First-principles data

Crystal	Symmetry	Functional	Net magnetic moment [μB/atom]
YZn4Ge2	P63/mmc	r2SCAN	0.00
Zr₂W₃B₃	P2₁/m, monoclinic	r2SCAN	0.00
B₃P₃N₈	P-4, tetragonal	HSE06	0.00
Mg3W7N12	P-31m	PBEsol	0.00